Q: What does DFT (PBEsol) give for Co8 Ge1 Si3 (Imm2) (at a pressure of 4 GPa)?
A: The near-Fermi-level density of states (DOS, window half-width ≈ 0.4 eV) is 1.056 states/eV per atom.

Task: estimate the DFT-LDA result for Mo1 Nb1 Se8 W2 (Pmm2) (+1.5% axial strain in the [001] direction) (remark: doubtful).
Answer: near-Fermi-level density of states (DOS, window half-width ≈ 0.4 eV) 0.262 states/eV per atom

Q: What does DFT (PBE) give for Cd6 S3 Se2 Te1 (P4/mmm) (at a pressure of 2 GPa) (remark: doubtful)?
A: The near-Fermi-level density of states (DOS, window half-width ≈ 0.4 eV) is 0.150 states/eV per atom.

Q: What does r²SCAN+D3(BJ) give for Mo3 Re1 S8 (P-6m2) (-3.6% equibiaxial strain in (0001), other strain components zero)?
A: The near-Fermi-level density of states (DOS, window half-width ≈ 0.4 eV) is 0.210 states/eV per atom, the elastic strain energy is 33.71 meV atom⁻¹ and the ⟨σ<sub>∥</sub>⟩ (tension positive) is -9.316 GPa.